{"formula": "a single Ru adatom on Cu(111) with a quarter monolayer of I", "xc": "r²SCAN+rVV10", "remark": "not checked against measurements; the adatom is metastable, as it's lower once it enters or rearranges the surface; functionals disagree on its spin; the added element's arrangement is assumed", "lowest hopping diffusion barrier [eV]": 0.160}
{"formula": "a single Sb adatom on Mo(110)", "xc": "DFT-PBEsol", "remark": "the same calculation in r2SCAN+rVV10 missed its lab check on barriers", "lowest hopping diffusion barrier [eV]": 0.594}
{"formula": "a single Ru adatom on W(110) with Pt in a quarter of its top layer", "xc": "r²SCAN+rVV10", "remark": "not checked against measurements; the added element's arrangement is assumed", "lowest hopping diffusion barrier [eV]": 1.202, "adatom–substrate atom exchange barrier [eV]": 1.017}
{"formula": "single Ir adatom on the Ir_0.75Pd_0.25 surface alloy on Ir(111) (alloyed in the top layer only)", "xc": "DFT-PBEsol", "remark": "not checked against measurements; the added element's arrangement is assumed", "lowest hopping diffusion barrier [eV]": 1.297, "adatom–substrate atom exchange barrier [eV]": 1.662}
{"formula": "a single Pd adatom on one layer of pseudomorphic Pd on Ru(0001)", "xc": "r²SCAN+rVV10", "remark": "not checked against measurements; the added element's arrangement is assumed", "lowest hopping diffusion barrier [eV]": 0.088}
{"formula": "single Cu adatom on Co(0001) with both in-plane lattice constants reduced by 3%", "xc": "r²SCAN+rVV10", "remark": "not checked against measurements", "lowest hopping diffusion barrier [eV]": 0.046}
{"formula": "isolated Mo adatom on Ta(110) under 1.5% biaxial tensile strain", "xc": "r²SCAN+rVV10", "remark": "not checked against measurements", "lowest hopping diffusion barrier [eV]": 0.675}